Simulation summary

At the CCSD(T)//ωB97X-D3(BJ) level, the gas-phase ion-pair formation e⁻ + GeEt3 → GeEt2⁻ + C2H5⁺ + e⁻ (remark: not checked against measurements) shows a thermochemical threshold at 0 K of 9.41 eV.
According to harmonic transition-state theory on r²SCAN+rVV10//rev-vdW-DF2, the decomposition of chemisorbed or physisorbed OSiO to surface-bound SiO and O on Co/Si-terminated CoSi(100) (remark: the same calculation in rev-vdW-DF2 missed its lab check on barriers; the slab's lower magnetic state isn't used) has a log10 of the rate constant of the forward reaction in s⁻¹ at 200 °C of 2.9, a log10 of the rate constant of the forward reaction in s⁻¹ at 300 °C of 4.7, a log10 of the rate constant of the forward reaction in s⁻¹ at 400 °C of 5.9 and a common logarithm of the rate constant of the back reaction in s⁻¹ per site, at 300 °C and unit coverages of 10.0.
According to ωB97M-V/C-PCM//B3LYP-D4, the aqueous cleavage of the Si-N bond of Si(OH)-NH at a corner of the cage Si4(NH)6, whose other corners bear H (a cluster model of silicon nitride) by acid hydrolysis with H3O⁺ (1 M etchant, 3 more waters treated explicitly, associative channel) (remark: this method missed its lab check) has a ΔG(separated reactants → reactant complex) at 25 °C of -22.9 kJ/mol, a relative Gibbs energy of TS1 (Si-O formation, 25 °C, separated reactants taken as zero) of 2.0 kJ/mol, a G(adduct intermediate) − G(separated reactants) at 25 °C of -18.4 kJ/mol and a relative Gibbs energy of the post-reaction complex (25 °C, separated reactants as zero) of -130.1 kJ/mol.
According to r²SCAN ΔSCF, an O atom (of a hydroxyl; neighbours Ga at 1.90 Å (which has 4 O), Ga at 1.93 Å (5 O); H at 0.997 Å; 1.0 Å from the defect) at an O vacancy holding two H (charge +2; as one H on metal and a hydroxyl; the missing O was bonded to 1 In and 3 Ga; nearest metals Ga at 1.9 Å, Ga at 2.2 Å, Ga at 2.3 Å, In at 2.5 Å and Ga at 3.6 Å) in amorphous In-Ga oxide (In:Ga = 1:5) (remark: a learned potential made the glass; without the cell's charged background, about 0.2 eV higher per unit of positive charge) has an EB(O 1s) − ⟨EB(O 1s, defect-free film)⟩ of 1.92 eV.
According to transition-state theory on rev-vdW-DF2//r²SCAN+rVV10, the reaction [C3H8Si]H* + RuO4 → [C3H8Si]ORuO2(OH)* at a full inhibitor layer of (dimethylamino)trimethylsilane (bound by SiMe3(NMe2) + H* → SiC3H9* + C2H7N; 2.8 per nm²), less one molecule per cell, on amorphous SiO2 with 4.1 OH per nm² (1.45 nm² cell, gas at 10 Pa) (remark: not checked against measurements; one patch of a glass that a learned potential made; the slab has a lower form; with estimated vibrations) has a log10 of the site-normalised net rate (s⁻¹) at 150 °C, parallel reactions not considered of -10.6, a log10 of the site-normalised net rate (s⁻¹) at 250 °C, parallel reactions not considered of -8.9 and a log10 of the site-normalised net rate (s⁻¹) at 350 °C, parallel reactions not considered of -9.2.
According to DFT (r2SCAN), interstitial H in amorphous In-Ga-Zn oxide (In:Ga:Zn = 1:1:4) (156-atom sample no. 5, Fermi level at the conduction band minimum, against ½H2) (remark: a learned potential made the glass; not checked against measurements; includes a lasting rearrangement of the glass) has a minimum formation energy across sites in the -1 charge state (O–H configuration with two electrons trapped nearby) of 0.40 eV.
At the RPBE ΔSCF on r²SCAN+rVV10 geometries level, a surface W atom (bonded to 10 W, and to C and Al of the adsorbate; 0.1 Å above the adsorbate-free surface's top heavy atom) beside reacted AlMe2Cl (split into C2H6Al (on W) and Cl (on W)) on clean W(110) (coverage 0.88 × 10¹⁴ cm⁻²) (remark: its lab check passed, but had no case like this; other products may be lower) shows a W 4f7/2 core-electron binding energy (CEBE) from EF on a scale anchored to one measured line of 31.26 eV and an EB(W 4f7/2) − EB(substrate W 4f7/2) of -0.13 eV.
At the ωB97M-V//ωB97X-D3(BJ) level, the gas-phase dissociation V(O)Me⁻ → VMe⁻ + O (remark: not checked against measurements; unsure, as CCSD(T) disagrees) shows an energy change on dissociation at 0 K of 6.76 eV.
At the DFT (r2SCAN) level, a Cl interstitial defect in bixbyite In2O3 (remark: the spin is unsure; a lower state may be missing) shows an unpaired electron count at charge +3 of 0.0, an unpaired electron count at charge +1 of 0.0, an unpaired electron count at charge 0 of 1, an unpaired electron count at charge -1 of 0.0 and a Cl site-projected magnetic moment inside the PAW augmentation sphere, defect charge 0 of 0.21 Bohr magnetons.
According to PBE0-D3(BJ), the gas-phase reaction Cu(thd)2 → Cu(thd) + thd (thd: 2,2,6,6-tetramethyl-3,5-heptanedionato) (remark: not checked against measurements) has a bond dissociation enthalpy at 298 K of 324.8 kJ/mol and a reaction entropy at a temperature of 298 K and a pressure of 1 bar of 227 J/(mol K).
At the r²SCAN-D4//ωB97X-D3(BJ) level, vapor-phase ligand exchange between WO2Cl2 and SiH3N(CH3)2 giving WO2(N(CH3)2)Cl and SiH3Cl (remark: not checked against measurements) shows an enthalpy change of the reaction at 298 K of -32.2 kJ/mol.
At the PBEsol ΔSCF on r²SCAN+rVV10 geometries level, a Si atom (in Cl4Si2; bonded to Cl and Si, and to 2 N of the surface) of the adsorbed product of the step N-H* + N-Si(SiCl3)Cl2* → (N)2Si(SiCl3)Cl* + HCl (earlier: Si2Cl6 binds at N-H and loses Cl as HCl; SiCl3 = trichlorosilyl) on β-Si3N4(0001) with 6.0 NH2 and 6.0 NH per nm² (coverage 0.67 per nm²) (remark: not checked against measurements; the product may have lower forms) shows a Si 2p3/2 core-level shift with respect to Si bound to 3 Cl and another Si in gaseous Si2Cl6 of -4.15 eV.
At the r²SCAN+rVV10 level, the reaction Sc-O + H2O → Sc-OH + H-O of one molecule with one Sc-O bond in Sc2O3 with an amorphous structure (at one 2.11 Å bond picked for a low transition state and for a low product, with the attacked Sc bonded to 6 O, and the leaving O to 4 Sc at angles of 101°, 104° and 113° to the bond) (remark: a learned potential made the glass; other bonds change too; the attacked bond doesn't fully break) shows a zero-point contribution to the energy of reaction (referenced to the isolated molecule and pristine glass) of 0.08 eV.
According to RPBE//rev-vdW-DF2, the reaction Al(CH3CH(CH2)CH3)3* → Al(CH3CH(CH2)CH3)2* + CH3CH(CH2)CH3* on Al/Ni-terminated NiAl(110) precovered with 1.8 (Cp) per nm² (1.64 nm² surface supercell) (remark: the saddle has no imaginary mode on a rigid slab; getting through the layer probably has a higher barrier; it binds differently on the clean surface) has a transition-state energy relative to that on the clean surface, both referenced to the gas phase of 0.59 eV.
At the rev-vdW-DF2 level, the reaction Al(N(CH3)2)2* → Al(N(CH3)2)* + N(CH3)2* on Al-terminated θ-CuAl2(001) precovered with 13.7 O per nm² (1.46 nm² cell) (remark: this method missed its lab check on clean surfaces' barriers; the surface itself rearranges; the layer rearranges into a lower form than its reference; the layer has a lower arrangement that the search missed; the saddle has no imaginary mode on a rigid slab; may include a further rebuilding of the surface) shows a reverse barrier referenced to the products adsorbed separately of 0.66 eV.
According to optB88-vdW//r²SCAN+rVV10, (ethylcyclopentadienyl)(pyrrolyl)ruthenium adsorbed on a full inhibitor layer of butanethiol (bound by BuSH → C4H9S* + ½ H2; 5.7 per nm²) on clean Ru(0001) (1.57 nm² surface unit cell) (remark: not checked against measurements) has a molecular ΔE_ads (negative for binding) of -0.69 eV.